{"compound": "freestanding HfO2 membrane with (112) faces and 8 cation layers, derived from the tetragonal P42/nmc polymorph", "system": "1 adsorbed NH3 per face per 36 Å² surface unit cell, indices based on a 3.6 × 3.6 × 5.2 Å unit cell", "method": "one-shot HSE06 on r2SCAN+rVV10 orbitals and geometries", "remark": "not checked against measurements; it may have no barrier to the lower form; sensitive to the arrangement of H; only metastable; the k-mesh can miss a band edge", "two-surface average ionization energy (IE) [eV]": 6.67, "electron affinity E_vac − E_C (avg. of both sides) [eV]": 1.77, "computed band-gap energy (counting any surface states) [eV]": 4.89}
{"compound": "free-standing (110) slab of polar orthorhombic (Pca21) ZrO2 with 8 cation layers", "system": "polar c axis, 1 O adsorbed as peroxide per 37 Å² cell on each surface", "method": "r2SCAN+rVV10", "remark": "the same calculation in HSE06 missed its lab check; the k-mesh can miss a band edge", "ionisation energy from the bulk band edge (mean of both faces) [eV]": 6.63}
{"compound": "free-standing (001) slab of polar orthorhombic (Pca21) Hf0.5Zr0.5O2 with 6 cation layers", "system": "P_s along c, interleaved Hf and Zr atomic layers, H⁺(ads) on the negative surface and NH2⁻(ads) on the positive, 1 each per 26 Å² cell", "method": "one-shot HSE06 on r2SCAN+rVV10 orbitals and geometries", "remark": "this method missed its lab check; sensitive to the arrangement of H; the k-mesh can miss a band edge", "IP (bulk VBM, P⁺ surface) [eV]": 6.28, "ionisation energy from the bulk band edge (polarisation's negative face) [eV]": 7.51}
{"compound": "free-standing (001)-oriented anatase TiO2 film (I41/amd, 4 cation layers thick)", "system": "pristine surface", "method": "r2SCAN+rVV10", "remark": "the same calculation in HSE06 missed its lab check; the k-mesh can miss a band edge", "ionisation energy from the bulk band edge (mean of both faces) [eV]": 7.24}